Simulation summary

r2SCAN gives Ti6TlSn (Pm-3) a mean atomic volume of 18.4 Å^3/atom.
r2SCAN gives La4FeSi5O18 (Pm) a mean atomic volume of 14.5 Å^3/atom.
r2SCAN+rVV10 gives Y5Ge3N (P63/mcm) a mean atomic volume of 21.6 Å^3/atom.
r2SCAN+rVV10 gives chalcopyrite CuBS2 a mean atomic volume of 13.9 Å^3/atom.
r2SCAN+rVV10 predicts that La2Pt4ZnSi3 (P-4m2) has a mean atomic volume of 18.3 Å^3/atom.
PBEsol gives V5Mn4Os (P4/mmm) a mean atomic volume of 11.8 Å^3/atom.
r2SCAN+rVV10 gives SrNb2O4 (Pbcm) a mean atomic volume of 13.3 Å^3/atom.
r2SCAN+U+rVV10 gives Li3CrV2O6 (C2/m) a mean atomic volume of 8.8 Å^3/atom.
r2SCAN gives MgTeO4 (Cmcm) a mean atomic volume of 13.2 Å^3/atom.
r2SCAN gives L12 yttrium trialuminide a mean atomic volume of 19.1 Å^3/atom.
r2SCAN gives ReAl6 (Cmcm) a mean atomic volume of 16.0 Å^3/atom.
B3LYP predicts that Zn16Ga8PO16N7 (Pm) has a mean atomic volume of 12.4 Å^3/atom.
r2SCAN+rVV10 predicts that LaScPt (P4/nmm) has a mean atomic volume of 24.6 Å^3/atom.
r2SCAN predicts that BeGeAs2 (I-42d) has a mean atomic volume of 19.8 Å^3/atom.
r2SCAN+U+rVV10 predicts that FeVSbO6 (P42nm) has a mean atomic volume of 10.6 Å^3/atom.
HSE06 gives SnGe7O16 (Pmmm) a mean atomic volume of 9.6 Å^3/atom.